| formula | system | theory | remark | result |
|---|---|---|---|---|
| reaction of adsorbed cyclo[C(CC)CCHCHCHCH] with adsorbed O to adsorbed cyclo[C(CC)CCCHCHCH] and OH on Ru(10-15) | - | RPBE//rev-vdW-DF2 | not checked against measurements | reaction energy relative to isolated adsorbed species, without coadsorbate interactions 0.38 eV |
| non-crystalline Ga2O3 | O atom (bonded to 3 Ga; 2.46 Å from the defect) at an O vacancy holding one H (charge -1; as H on metal; the missing O was bonded to 3 Ga; nearest metals Ga at 1.3 Å, Ga at 1.6 Å, Ga at 2.6 Å, Ga at 3.5 Å and Ga at 3.5 Å) | r2SCAN meta-GGA | not checked against measurements; a learned potential made the glass; metals trap two of the electrons, and in HSE06 such forms are almost never as stable as charge +1; without the cell's charged background, about 0.2 eV higher per unit of positive charge; with the core hole its sign may differ | initial-state O 1s core-level binding energy shift relative to the O average in the defect-free film -0.67 eV; O 1s binding energy shift in the initial-state approximation, relative to the same atom without the defect -0.02 eV |
| NiCl2(10-14) | reaction Ni(THF)* + 2 Cl* → Ni vacancy + NiCl2(THF)(g) at a top Ni atom (originally bonded to 5 Cl), 1.44 nm² cell | rev-vdW-DF2//r2SCAN+rVV10 | not checked against measurements | desorption energy (E_des) of the etch product 2.95 eV |
| am-Al2O3 with a surface OH concentration of 7.2 per nm² | Cl atom (in Cl3Hf; bonded to Hf; Cl-Hf 2.42 Å) of the adsorbed product of the step O-H* + HfCl4 → O-HfCl3* + HCl, surface coverage 0.90 nm⁻² | PBEsol ΔSCF on r2SCAN+rVV10 geometries | its lab check passed, but had no case like this; one small patch, and a learned potential made the glass; the surface is metastable, as it has a lower form; the product may have lower forms | chlorine 2p3/2 ionisation energy referred to the adsorbate-free surface's vacuum level after calibration against a single measured line 203.69 eV |